DFT results

Compound & Symmetry & System & Functional & Remark & Result & expt. \\
\hline
Fe4Co2PtNi3 & Amm2 & - & PBEsol & - & heat of formation -0.05 eV/atom & - \\
Sn2Sb2Te5 & P-3m1 & - & vdW-DF2 & - & heat of formation -0.23 eV/atom & - \\
Mg2Y3In & P-3m1 & - & WC & - & density of electronic states g(E) within roughly 0.2 eV on either side of the Fermi level 0.934 states/eV per atom & - \\
Ta$_4$Rh & I4/m & - & HSE06 & - & density of electronic states g(E) within roughly 0.2 eV on either side of the Fermi level 0.523 states/eV per atom & - \\
PtRuNiSi3 & Pm, no. 6 & - & TM & - & density of electronic states g(E) within roughly 0.4 eV on either side of the Fermi level 0.293 states/eV per atom & - \\
K$_2$TiWN$_4$ & I$\bar{4}$ & - & r2SCAN & - & heat of formation -0.99 eV/atom & - \\
W$_5$V$_2$ & I4/mmm & - & r2SCAN & - & density of electronic states g(E) within roughly 0.2 eV on either side of the Fermi level 0.507 states/eV per atom & - \\
HfO$_2$ & P4$_2$/nmc & under uniaxial strain of +0.8% in the [110] direction & HSE12 & - & calculated smallest valence-to-conduction band gap at the same k-point 6.900 eV & unstrained HfO2 (phase not stated): smallest direct gap 5.9 eV \\
ZrPt$_2$Se$_6$ & C2/m & -2.4% equibiaxial strain in (001) & r²SCAN+D3(BJ) & - & hole eff. mass (directional harmonic avg.) 0.616 mₑ; energy relative to the unstrained structure 6.797 meV per atom; average in-plane stress (tensile positive) -2.012 GPa & - \\
IrAl8 & I4/mmm & - & PBEsol & - & V/N 15.3 A^3/atom & - \\
CoAl8 & I4/mmm & - & HSE06 & without LO-TO splitting & highest phonon wavenumber at q = 0 (without LO–TO splitting) 366 cm^-1 & - \\
LiCuSe & P63/mmc & - & PBEsol & - & shear modulus (VRH average) 17.45 GPa; Hill-averaged Young's modulus 47.03 GPa; C$_{11}$ 140.4 GPa; C$_{12}$ 95.11 GPa; C$_{13}$ 23.32 GPa & - \\
Ta$_4$SnC$_2$As & P$\bar{6}$m2 & - & PET-OMat-S (machine-learned potential) & without LO-TO splitting & highest phonon wavenumber at q = 0 (without LO–TO splitting) 634 cm^-1 & - \\
Cu2PtNiAl4 & P4/mmm & - & r2SCAN & - & length of lattice vector a 5.879 Å; cell parameter along the c axis 3.001 Å; calculated density 7.826 g/cm³; average nearest-neighbor distance 2.532 Å & - \\
C$_2$H$_6$Mg & P2$_1$/c & - & r²SCAN+D3(BJ) & - & V/N 8.3 A^3/atom & - \\
C$_{16}$Cl$_8$N$_2$ & P$\bar{1}$ & - & rVV10 & - & CBM effective mass 3.30 mₑ & - \\
Li$_4$HF$_3$ & Pm$\bar{3}$m & under uniaxial strain of -0.75% in the [111] direction & HSE06 & doubtful: the differences between the cells may be largely numerical noise or rounding & hole eff. mass (directional harmonic avg.) 2.078 mₑ & - \\
MnFe3CoNi3 & Imm2 & - & MACE-MPA-0 (machine-learned potential) & - & lowest optical phonon frequency at Γ (imaginary shown as negative) 129.5 cm^-1 & - \\
Ag3Rh3Ir6Al4 & Cm & at 2 GPa & PET-OMAD-S (machine-learned potential) & - & V/N 14.2 A^3/atom & - \\
HfZr3O8 & C2/m & on the lattice of HfTi3O8 & r2SCAN & doubtful: a control may not isolate what it is meant to, or may not be quite as described & hole eff. mass (directional harmonic avg.) 1.665 mₑ & - \\
CdPb4SSe4 & I4/m & - & PET-MAD-S 1.6 (machine-learned potential) & - & V/N 27.7 A^3/atom & - \\
Pb$_2$ZnWO$_6$ & I4/m & - & GAM & - & CBM effective mass 1.43 mₑ & - \\
Ti2NbAl & P4/mmm & on the lattice of Ti2MoAl & r2SCAN & - & θ$_D$ from the mean sound velocity 434.6 K & - \\
Zr$_4$TiTaN$_6$ & Amm2 & +1% equibiaxial strain in (100) & r2SCAN & - & density of electronic states g(E) within roughly 0.4 eV on either side of the Fermi level 0.322 states/eV per atom; energy relative to the unstrained structure 3.981 meV per atom; average in-plane stress (tensile positive) 5.803 GPa & - \\